According to PBE, orthorhombic dinickel germanide (+0.75% biaxial strain in the (010) plane) has a longest Ni–neighbour distance in the first coordination sphere of 2.856 Å and a strain perpendicular to the (010) plane of -0.796 %.
At the PBEsol level, CoVO4 (Cmmm) (+1% biaxial strain in the (010) plane, other dimensions held) shows a density of electronic states g(E) within roughly 0.2 eV on either side of the Fermi level of 0.518 states/eV per atom, a strain energy Es of 3.756 meV per atom and an average in-plane normal stress (+ tensile, − compressive) of 6.877 GPa.
According to CHGNet 0.3.0 (machine-learned potential), ordered Mg0.2Zn0.8S (No. 160) has a V/N of 21 Å^3/atom.
According to LDA, a sheet of S2 Se2 Sn1 Zr1 (+2% biaxial strain in its plane) has an E_vac − EF of 6.5 eV.